{"compound": "Hf(NH3)F3(ads) → HfF3(ads) + NH3(ads) on mixed-terminated (Hf/N) HfN(100)", "method": "RPBE//rev-vdW-DF2", "remark": "this method puts whole depositions too far uphill", "ΔE_rxn (species adsorbed separately) [eV]": -0.20}
{"compound": "bare C54-TiSi2(001)", "system": "Cl atom (in Cl2Sn; bonded to Sn, and to Ti of the surface; one of 2 alike) of reacted SnCl4 (split into Cl2Sn (on Si and Ti) and 2 × Cl (on Ti)), coverage 0.64 per nm²", "method": "PBEsol ΔSCF on r2SCAN+rVV10 geometries", "remark": "not checked against measurements; the thin slab distorts; the surface is metastable, as it has a lower form; other products may be lower", "BE(Cl 2p3/2) + Φ(adsorbate-free surface) − BE(Cl 2p3/2, Cl bonded to Sn in SnCl4 gas) [eV]": -3.91}
{"compound": "Cl-terminated α-cristobalite SiO2(101) (4.9 Cl nm⁻²)", "system": "etch step (*O)3SiCl + HF(g) + NH3(g) → (*O)2SiClF + *OH + NH3(g) (HF breaking the Si-O back bond, with NH3 as the proton's relay), 1.63 nm² supercell", "method": "transition-state theory on RPBE//r2SCAN+rVV10", "remark": "r2SCAN+rVV10 missed its lab check on barriers", "base-10 logarithm of the first-order rate constant in s⁻¹ for reaction of the adsorbed reactant at 25 °C": -5.7}
{"compound": "reaction CH3C(C)C(C)CH3* → 2 CH3CC* on Ru/Si-terminated CsCl-type RuSi(110) precovered with 14.4 Si per nm²", "system": "0.97 nm² surface supercell", "method": "r2SCAN+rVV10//rev-vdW-DF2", "remark": "the same calculation in rev-vdW-DF2 missed its lab check on clean surfaces' barriers; the surface itself rearranges; the layer rearranges into a higher form than its reference, and a lower one may exist; the barrier may be too low, as DFT didn't follow the whole path", "forward activation barrier from the adsorbed reactant [eV]": 3.67}